With RS-DDH, we obtain for Mg2LaAgF8 (space group I4/mmm) a calculated band-gap energy of 7.19 eV.
Calculations on Ag3BiTe4 (space group C2/m) with TASK yield a calculated band-gap energy of 0.00 eV.
With hybrid DFT (HSE06), we obtain for InAgSSe (space group R-3m) a calculated band-gap energy of 0.84 eV.
Calculations on MgGaAlS2Te2 (space group P1) with AK13 yield a calculated band-gap energy of 2.65 eV.